Calculations on a Hf-for-Zr substitution in a sheet of ZrSe2 (zirconium selenide) (1 of 12 replaced) with GGA-PBEsol yield a lattice constant a of 3.638 angstrom, a vertical distance between the top and bottom atoms of 3.367 angstrom, an average bond length at the dopant site (6 nearest neighbors) of 2.678 angstrom and an areal strain based on area per atom of -0.104 %.

Calculations on the (100) surface of HfZr3N4 (Imm2) (7.9 Å film) with r²SCAN yield a calculated energy gap of 0.00 eV.

With r²SCAN, we obtain for a neutral missing C atom in HfZr3CN3 (Amm2) (32-atom supercell, referenced to the pure elements) a defect formation energy of 2.24 eV.

With HSE06@PBE, we obtain for the (100) rutile SnO2 surface (P4_2/mnm) (slab thickness = 9.5 Å) an E_vac − E_CBM of 6.35 eV. Measurements on SnO2 (P42/mnm) find an electron affinity of 4.8 eV.